Computed values

rhombohedral barium hexafluorogermanate(14-50) surface (R-3, No. 148), F (out of BaGeF2) termination above half a layer of F, half a layer of F, BaGeF (out of BaGeF2) and 2 F, from the bulk band edges / r2SCAN / conduction band minimum below the vacuum level 2.55 eV
triclinic Ca8In3(010) surface (P-1, No. 2), half a layer of Ca termination above Ca2In / r2SCAN / work function Φ 2.84 eV